Simulation summary

r2SCAN+rVV10 predicts that USm<sub>2</sub>NaS<sub>6</sub> (R3) has a shortest U–S distance of 2.62 Å, a shortest Sm–S distance of 2.75 Å and a shortest Na–S distance of 2.78 Å.
r2SCAN meta-GGA gives In<sub>3</sub>Sc<sub>5</sub>Y (P6<sub>3</sub>/mcm) a shortest Sc–In distance of 2.88 Å, a nearest-neighbour spacing d(Sc–Sc) of 3.21 Å and a nearest-neighbour spacing d(Y–Y) of 3.21 Å.